Calculated properties

La4SiO8 in Pnma, Nd incorporated on the La sublattice, site 4c at 0.01 0.25 0.01, in the growth that favours it most by r2SCAN with HSE06 band edges (remark: further charges may be stable) => energy of defect formation with the Fermi level at the gap centre 0.00 eV
A15 trichromium silicide, (110) surface, Si termination above Cr and, on the other side, Cr termination above Cr and Cr by r2SCAN => γ_avg 2.57 J/m², average isotropic surface stress (positive = tensile) -1.8 N/m
CuZn2AlS4 in I-42m, In incorporated on the Zn sublattice by r2SCAN with HSE06 band edges => number of unpaired electrons in the +1 charge state 0.00, number of unpaired electrons in the 0 charge state 1, number of unpaired electrons in the -1 charge state 0.00
Cu3SbSe3 in Pnma, neutral vacancy on the Cu sublattice, site 4c at 0.21 0.25 0.05, Cu-rich by r2SCAN => formation enthalpy -0.3 eV
YCu2O4 in C2/c, (11-1) surface, O termination above O and 3 Cu, from the bulk band edges by r2SCAN => VBM depth below vacuum 6.8 eV
AgBi2InS5 in Cmc2_1, Ni incorporated on the In sublattice by r2SCAN with HSE06 band edges => transition level ε(2-/3-) measured from the VBM 1.74 eV, transition level ε(2-/3-) measured down from the CBM 0.13 eV
Cs3Cr2Cl9 in P6_3/mmc, (10-10) surface, a half-occupied layer of Cs termination above Cl, from the bulk band edges by HSE06 => EA 3.1 eV
SrBe3O4 in P-62c, Be self-interstitial, in the growth that favours it most by r2SCAN with HSE06 band edges => energy of defect formation with the Fermi level at the gap centre 1.65 eV
C14H16N2O8Zn in P-1, (010) surface, ending in half a plane of H over 2 H and O, from the bulk band edges by HSE06 => VBM depth below vacuum 6.1 eV
BaAg2In5 in Immm, (011) surface, ending in half a plane of Ba over In by r2SCAN => work function φ 2.8 eV
MgBeSe2 in I-42d, (102) surface, Se termination above Mg2Be2Se2, from the bulk band edges by HSE06 => EA 3.0 eV
YRu2Ge2 in I4/mmm, (101) surface, a half-occupied layer of Y termination above Ru by r2SCAN => work function φ 3.8 eV
Pu3Br7F in Cm by r2SCAN+rVV10 => calculated VBM–CBM gap 0.0 eV
ScSbTe3 in Pnma, Mg incorporated on the Sc sublattice, in the growth that favours it most by r2SCAN+rVV10 with HSE06 band edges => energy of defect formation with the Fermi level at the gap centre 0.21 eV
Ta2Ge in Pnma, (100) surface, a half-occupied layer of Ge termination above Ta by r2SCAN => work function φ 4.5 eV
BAs in F-43m, H migration by the interstitial mechanism, zinc-blende, charge -1 by HSE06 => migration barrier in all three dimensions 1.09 eV